Compound & System & Functional & Remark & Result \\
\hline
clean Si(001)-(2×1) with rebonded SB steps & reaction Si2H6(g) → Si2H5* + H* (dissociative adsorption) at the two atoms of the upper terrace's last dimer (bare Si and bare Si), 4.73 nm² slab cell & r2SCAN+rVV10 & this method missed its lab check on barriers; the steps were kept buckled, though a level form with spins is lower in some methods & activation barrier (from the adsorbed state) 0.34 eV; transition-state energy (relative to the separated reactants) -0.29 eV; reverse barrier 2.05 eV; overall barrier (largest rise from any state to a later one) 0.34 eV \\
silanol-terminated SiO$_2$(101) in the α-cristobalite structure, α$_{OH}$ = 4.9 OH/nm² (single silanols only) & reaction O-H* + SiH(NMe2)3 → O-Si(NMe2)3* + H2 (first ligand exchange), 1.63 nm² slab cell & ωB97M-V//r2SCAN+rVV10 & r2SCAN+rVV10 missed its lab check on barriers & activation barrier (from the adsorbed state) 1.95 eV; transition-state energy (relative to the separated reactants) 0.97 eV; reverse barrier (from the adsorbed products) 2.91 eV; overall barrier (largest rise from any state to a later one, desorption included) 1.95 eV \\
F-terminated Si$_{0.5}$Ge$_{0.5}$(100)-(2×1) surface with one F per dimer atom & etch step (*Ge)2GeF2 + HF(g) → (*Ge)GeF3 + *GeH (HF breaking the Ge-Ge back bond; once the site has reacted with 1 F2), lateral cell area of 1.22 nm² & HSE06-D3(BJ)//r2SCAN+rVV10 & r2SCAN+rVV10 missed its lab check on barriers; one random arrangement of the alloy & activation barrier (from the adsorbed state) 1.98 eV; transition-state energy (relative to the separated reactants) 1.54 eV; reverse barrier 1.42 eV \\